First-principles data

Formula	Space group	Theory	Result
Mn2 O7 Sr4	C2/m	r2SCAN+U	computed minimum direct band gap 2.11 eV
CeHfNi8B2	P6/mmm	DFT (r2SCAN)	elastic shear modulus 83 GPa; elastic modulus 218 GPa
In1 Pt2 Th2	Immm	DFT (r2SCAN)	ρ_calc 13.52 g cm⁻³; E_hull (compound itself excluded from the hull) 183 meV/atom; cohesion energy 6.15 eV per atom; density of states at the Fermi level 1.04 per eV per atom
Ni2 Pt3 Th1	P6/mmm	DFT (r2SCAN)	formation enthalpy -0.7 eV per atom